ωB97M-V//ωB97X-D3(BJ) predicts that gaseous W(O)Et4 (name: tetraethyloxotungsten) has a ΔE for cation relaxation from the neutral equilibrium structure to a rearranged structure of -1.81 eV and an anion energy change on optimisation from the neutral molecule's geometry of -1.12 eV.

ωB97M-V//ωB97X-D3(BJ) gives gaseous GaCl2(hfac) (name: dichloro(hexafluoroacetylacetonato)gallium) a ΔE_relax (cation, neutral geometry → cation geometry) of -0.59 eV and an anion energy change on optimisation from the neutral molecule's geometry of -0.54 eV.

ωB97M-V//ωB97X-D3(BJ) predicts that gaseous SbCl2(OtBu) (name: (tert-butoxo)dichloroantimony) (remark: the ion is at best metastable) has a ΔE_relax (cation, neutral geometry → cation geometry) of -0.71 eV.